Computed values

zinc-blende silicon carbide | r2SCAN meta-GGA (remark: doubtful: it includes the strain energy of another functional's geometry) | E − E(R3m) 0.12 meV per atom